DFT results

formula; system; method; remark; ruthenium 3d5/2 electron binding energy below the Fermi level after calibration against a single experimental peak [eV]; Ru 3d5/2 relative binding energy (substrate line set to zero) [eV]; Ru 3d5/2 XPS shift due to initial-state effects, measured from the substrate's own peak [eV]; final-state contribution to the Ru 3d5/2 core-level shift relative to the substrate peak [eV]
Ru(0001), with a full layer of H in fcc hollows; "surface Ru atom (bonded to H and 9 Ru, and to N of the adsorbate; level with the adsorbate-free surface's top heavy atom) beside reacted Co(CO)3(NO) (turned into C3HCoNO4 (with H from the slab, on H and Ru)), coverage 0.99 per nm²"; r²SCAN ΔSCF on r²SCAN+rVV10 geometries; "its lab check passed, but had no case like this; other products may be lower"; 279.99; 0.00; 0.00; 0.00